Calculations on Hf(NMe2)4 adsorbed on AlN(10-10), with one NH2 on each top Al and one H on each top N (coverage 1.08 per nm², intact) with r2SCAN+rVV10 (remark: not checked against measurements) yield an adsorption energy (negative if bound) of -1.09 eV.
Calculations on a Zn atom (bonded to 4 O at 1.95 to 1.99 Å) in amorphous InGaZnO_x (In/Ga/Zn molar ratio 1/1/4) (defect-free, quenched sample 6) with DFT (r2SCAN) (remark: such values missed their lab check; a learned potential made the glass) yield a quadrupole coupling C_Q of ⁶⁷Zn of 13.6 MHz and a field-gradient asymmetry η of 0.34.